First-principles data

| compound | space group | theory | volume per atom [Å³ per atom] |
|---|---|---|---|
| Y2Cu4Bi5 | I4/mmm | r²SCAN | 23 |